When the etch step (*O)SiF3 + HF(g) + HF(g) → *OH + HF(g) + SiF4(g) (HF breaking the last Si-O back bond, with a second HF as the proton's relay; once the site has reacted with 2 HF) on low-cristobalite SiO$_{2}$(101) with 4.9 NH$_{2}$ per square nanometre (1.63 nm² surface cell) is calculated with r2SCAN+rVV10 (remark: the surface is metastable, as it has a lower form), the E$_{HOMO}$ (slab, before reaction, vs. vacuum) is -6.18 eV, the lowest unoccupied level of the slab relative to the vacuum level before reaction is -0.70 eV, the vacuum-referenced energy of the slab's highest occupied state after reaction and desorption of any volatile product is -5.72 eV and the lowest unoccupied energy level of the slab relative to vacuum after the reaction step and removal of any gaseous product is -0.59 eV.